r2SCAN+rVV10 run on Rb2TeSe4 in No. 12 (remark: without LO-TO splitting) finished: highest zone-center phonon = 256 cm-1
DFT (r2SCAN) run on Rb2KAl3F12 in No. 166 (remark: has imaginary modes; without LO-TO splitting) finished: highest zone-center phonon = 713 cm-1
DFT (r2SCAN) run on Sc6MoO12 in No. 148 (remark: without LO-TO splitting) finished: highest zone-center phonon = 804 cm-1
r2SCAN+rVV10 run on YbOCl (ytterbium oxychloride) in No. 166 (remark: without LO-TO splitting) finished: highest zone-center phonon = 486 cm-1
r2SCAN+rVV10 run on TcCl4 (technetium tetrachloride) in No. 61 (remark: without LO-TO splitting) finished: highest zone-center phonon = 410 cm-1
r2SCAN+U run on Mg10FeO11 in No. 2 (remark: without LO-TO splitting) finished: highest zone-center phonon = 610 cm-1
r2SCAN+rVV10 run on Sr2GaSiP in No. 11 (remark: without LO-TO splitting) finished: highest zone-center phonon = 379 cm-1
DFT (r2SCAN) run on Ba2(TeO2)(TeO3) in No. 6 (remark: without LO-TO splitting) finished: highest zone-center phonon = 736 cm-1
DFT (r2SCAN) run on CsCa(N3)3·H2O in No. 2 (remark: without LO-TO splitting) finished: highest zone-center phonon = 3535 cm-1
r2SCAN+U run on Na2UF6 in Immm (remark: without LO-TO splitting) finished: highest zone-center phonon = 498 cm-1
r2SCAN+rVV10 run on AuTeI in No. 14 (remark: without LO-TO splitting) finished: highest zone-center phonon = 184 cm-1
DFT (r2SCAN) run on CuAu-I-type platinum manganese (remark: without LO-TO splitting) finished: highest zone-center phonon = 218 cm-1
DFT (r2SCAN) run on Sc4O in No. 64 (remark: without LO-TO splitting) finished: highest zone-center phonon = 376 cm-1
r2SCAN+U run on Ba3Hf2VO9 in C2/m (remark: without LO-TO splitting) finished: highest zone-center phonon = 797 cm-1
r2SCAN+rVV10 run on CuMnIn2Te4 in No. 121 (remark: without LO-TO splitting) finished: highest zone-center phonon = 191 cm-1
r2SCAN+rVV10 run on rock-salt TlCl in Fm-3m (remark: without LO-TO splitting) finished: highest zone-center phonon = 85 cm-1 [experiment: TlCl (Pm-3m): zone-centre TO phonon = 63 cm⁻¹ (infrared reflectivity oscillator fit)]